formula	symmetry	functional	remark	net magnetic moment μ [μB/atom]
Bi3ScTa12O36	Cm	r²SCANh	-	0.0
tetragonal AlThGe	#109	r²SCAN	-	0.0
trigonal SnCu2BaS4	#152	r²SCANh	-	0.0
orthorhombic CrPb31Se32	#42	r²SCAN+rVV10	the magnetic order is undecided	0.1
Gd2MgIr2	Immm	r²SCAN	the magnetic order is undecided	0.0
SiO2	I-42d	r²SCAN+rVV10	-	0.0
monoclinic W8Ti7ZrTl8O40F8	#8	r²SCANh	-	0.0
orthorhombic TbO4N	#39	r²SCAN	4f moments left out	0.0
Zn7Be8NiS16	P1	r²SCAN	the magnetic order is undecided	0.1
tetragonal Ta5K2O9	#123	r²SCAN	-	0.0
monoclinic CoCd7Hg24Se32	#8	r²SCAN+rVV10	the magnetic order is undecided	0.0
rhombohedral AlCdAsSe	#160	r²SCAN	-	0.0
orthorhombic NiBaO2	#63	r²SCAN+U	-	0.0
monoclinic MgTeO4	#14	r²SCANh	-	0.0
tetragonal Al2TeS2	#109	r²SCAN	-	0.0
cubic HfAg3NaS4	#215	HSE06	-	0.0
rhombohedral NiZnGe2O6	#146	HSE06	-	0.0
orthorhombic ZnZr3O	#63	r²SCAN	-	0.0
orthorhombic SnHf4Ca23O32	#38	r²SCAN0	-	0.0
tetragonal UCa3N4	#139	r²SCAN	-	0.0
tetragonal Sn3Sr4O10	#139	r²SCAN	-	0.0
tetragonal Ni2CoSc4	#139	r²SCAN	-	0.2
monoclinic SnIr2La2	#15	r²SCAN+rVV10	-	0.0
tetragonal Ru4TaTi2Sc	#123	r²SCAN	-	0.0
Ag2HgSnSe3S	Cm	HSE06+D3	-	0.0
α-W2PrLiO8	-	r²SCAN	4f moments left out	0.0
Ti2Ge	P63/mmc	r²SCAN+rVV10	-	0.0
BiMoO4	P-1	r²SCAN	-	0.0
rhombohedral As4Se3	#166	r²SCAN+rVV10	-	0.0
tetragonal Ba7Sb3O2	#139	r²SCAN+rVV10	-	0.0
tetragonal Co4Fe3Si	#123	r²SCAN	-	2.0
Th2Ru	I4/mcm	r²SCAN	-	0.0